Computed values

Q: What does PET-OMat-S+D3(BJ) (machine-learned potential) give for As₂S₃ in Pnma, no. 62?
A: The formation energy per atom is -0.2 eV per atom.
When As2S3 (α, orpiment, P21/c) is measured, the formation enthalpy is -85.8 kJ/mol (298.15 K).

Q: What does DFT-PBEsol give for IrPdNi2Si2 in P4mm?
A: The bulk modulus K is 239 GPa.

Q: What does DFT-PBEsol give for NiIn₂SnBi in P3m1, no. 156?
A: The formation energy per atom is 0.0 eV per atom.

Q: What does SevenNet-l3i5 (machine-learned potential) give for Hf₂Ta₃VC₆ in P3̄m1, no. 164?
A: The Voigt–Reuss–Hill shear modulus is 164.6 GPa, the isotropic Young's modulus in the Voigt–Reuss–Hill (VRH) scheme is 417.4 GPa, the elastic modulus C11 is 505.6 GPa, the elastic modulus C12 is 186.6 GPa, the elastic modulus C13 is 206.8 GPa and the elastic modulus C33 is 485.5 GPa.

Q: What does PET-OMat-S (machine-learned potential) give for BaAg₂GeSSe₃ in P1, no. 1 (-2% uniaxial strain along [100])?
A: The lowest zone-center optical phonon frequency (negative if imaginary) is 34.41 1/cm.

Task: estimate the SevenNet-0 (machine-learned potential) result for Sr8CoIrAu2 in I4/mmm.
Answer: S-wave velocity of the polycrystalline material 1.363 km/s and Debye temperature (elastic) 137.9 K

Task: estimate the DFT-HSE06 result for Cs₂SeI₄ in I4/mmm, no. 139 (+1.5% biaxial strain in the (001) plane).
Answer: calculated VBM–CBM gap 2.4 eV

Task: estimate the DFT-HSE06 result for Cd3N2 in P-3m1 (on the lattice of Ca3N2).
Answer: calculated VBM–CBM gap 0.0 eV

Task: estimate the DFT-HSE06 result for Li2PbGeS4 in I-42m.
Answer: calculated VBM–CBM gap 3.1 eV
As measured, it has a band gap of 2.41 eV (tetragonal).

Task: estimate the DFT-HSE06 result for Ca₂ZnPtN in P4/mmm, no. 123.
Answer: density of electronic states g(E) within roughly 0.2 eV on either side of the Fermi level 0.363 states/eV per atom, Voigt–Reuss–Hill shear modulus 40.77 GPa, isotropic Young's modulus in the Voigt–Reuss–Hill (VRH) scheme 103.6 GPa, elastic modulus C11 132.4 GPa, elastic modulus C12 30.85 GPa and elastic modulus C13 50.14 GPa

Task: estimate the DFT-r2SCAN result for MgNbPt₂ in P4/mmm, no. 123.
Answer: volumetric mass density 13.31 g/cc, average nearest-neighbour interatomic distance 2.779 angstrom, lattice constant a 2.879 angstrom, c-axis length 7.637 angstrom and average of the 12 shortest interatomic distances from the Nb site 2.836 angstrom

Task: estimate the MACE-MPA-0 (machine-learned potential) result for Cu₂GeSSe₂ in Cmc2₁, no. 36 (+2.4% biaxial strain in the (010) plane, other dimensions held) (remark: without LO-TO splitting).
Answer: highest optical phonon frequency at Γ 272 1/cm

Q: What does DFT-PBEsol give for Mg2CdZn2O5 in Imm2 (remark: doubtful)?
A: The mean electronic dielectric constant ε∞ is 4.479, the direction-averaged lattice contribution to the thermal conductivity at 300 K is 16.63 W/m·K, the isotopically pure lattice thermal conductivity κ_pure at 300 K, averaged over x, y and z is 17.66 W/m·K and the static refractive index n(0) averaged over directions is 2.116.

Task: estimate the rVV10 result for Hf₂SnS₂Se₄ in P3m1, no. 156 (+2% uniaxial strain along [11-20]).
Answer: lowest zone-center optical phonon frequency (negative if imaginary) 17.28 1/cm

Q: What does mBEEF give for Na₅InO₄ in P2/m, no. 10?
A: The calculated lowest direct bandgap is 2.137 eV.

Task: estimate the DFT-r2SCAN result for KSbO₂ in C2/c, no. 15.
Answer: lattice constant a 7.877 angstrom, cell length b 8.327 angstrom, c-axis length 5.598 angstrom, volumetric mass density 4.249 g/cc, average nearest-neighbour interatomic distance 2.145 angstrom and angle between the a and c axes of the conventional cell 124.8 °

Q: What does MACE-MPA-0 (machine-learned potential) give for V5Fe in P4/mmm?
A: The Voigt–Reuss–Hill shear modulus is 69.31 GPa, the isotropic Young's modulus in the Voigt–Reuss–Hill (VRH) scheme is 186.6 GPa, the elastic modulus C11 is 315.4 GPa, the elastic modulus C12 is 154.9 GPa, the elastic modulus C13 is 144.9 GPa and the elastic modulus C33 is 298.0 GPa.

Task: estimate the DFT-HSE06 result for ordered In₀.₅Al₀.₅P₀.₅Sb₀.₅ in Pmm2, no. 25 (at 0.5 GPa).
Answer: calculated lowest direct bandgap 0.897 eV

Q: What does rVV10 give for Sn₃Te₂I₂ in C2/m, no. 12?
A: The lowest zone-center optical phonon frequency (negative if imaginary) is 33.34 1/cm.

Task: estimate the N12-SX result for CsVOBrCl3 in P1 (-2% biaxial strain in the (100) plane).
Answer: calculated lowest direct bandgap 2.130 eV

Q: What does BEEF-vdW give for NbCuNi₆ in Cmmm, no. 65?
A: The cell volume per atom is 12 Å³ per atom.

Q: What does N12 give for Au6Sb3TeSe2 in Cm (remark: doubtful: it includes the strain energy of another functional's geometry)?
A: The mixing energy relative to Au₂SbTe and Au₂SbSe in the R3m structure is 3.111 meV/atom.

Q: What does DFT-PBEsol give for Sr₂Cu₂MgO₂Se₂ in I4/mmm, no. 139?
A: The lowest zone-center optical phonon frequency (negative if imaginary) is 40.22 1/cm.

Task: estimate the DFT-r2SCAN result for PtPd₂ in P3̄m1, no. 164.
Answer: density of electronic states g(E) within roughly 0.2 eV on either side of the Fermi level 1.883 states/eV per atom and Fermi-surface average of vF 3.062 10⁵ m/s

Q: What does DFT-HSE06 give for CuAgCdSiTe₄ in I4̄, no. 82?
A: The cell volume per atom is 30 Å³ per atom.

Q: What does PET-OMat-S (machine-learned potential) give for ordered Ga₀.₇₅Al₀.₂₅As₀.₂₅Sb₀.₇₅ in Pmm2, no. 25?
A: The Debye temperature (elastic) is 268.8 K.

Task: estimate the DFT-r2SCAN result for CaZnRuSi2 in I-4m2.
Answer: formation energy per atom -0.5 eV per atom

Q: What does DFT-HSE06 give for BaGa₂O₄ in P2₁, no. 4?
A: The average electron effective mass is 0.38 mₑ.

Q: What does DFT-PBEsol give for CaCu4In in F-43m?
A: The density of electronic states g(E) within roughly 0.2 eV on either side of the Fermi level is 0.478 states/eV per atom.

Q: What does MACE-MPA-0 (machine-learned potential) give for HfGeO₄ in Cmmm, no. 65?
A: The lowest zone-center optical phonon frequency (negative if imaginary) is 134.4 1/cm.

Q: What does DFT-r2SCAN give for Pt₂Te in P6₃/mmc, no. 194 (remark: without LO-TO splitting)?
A: The highest optical phonon frequency at Γ is 165 1/cm.

Q: What does DFT (LDA) give for BaRhO₆I in P312, no. 149?
A: The calculated VBM–CBM gap is 1.5 eV.